DFT results

| compound | symmetry | case | method | result |
|---|---|---|---|---|
| tetragonal In3Mg2As3 | P4mm, no. 99 | - | GGA-PBEsol | V/N 21.6 Å³/atom |
| orthorhombic In3Sb2As | C222_1, no. 20 | - | DFT-LDA | ΔHf -0.13 eV/atom |
| trigonal Na6S5O | P3, no. 143 | -1% uniaxial strain along [1-100] | GGA-PBEsol | mean strain normal to the load axis 0.284 % |
| BaMnSb2 | I4/mmm | at 1 GPa | PBE+U | magnetic moment per atom 0.00 μ_B/atom |